First-principles data

Compound & Functional & Remark & Migration barrier of the Co interstitial or interstitialcy (along [-111]) [eV] & Migration barrier of the Co interstitial or interstitialcy (along [2-57]) [eV] \\
\hline
Co diffusion along the Σ13 (431)[-111] symmetric tilt grain boundary in fcc Cu & r2SCAN meta-GGA & this method missed its lab check; may depend on the cell's width & 1.36 & 1.36 \\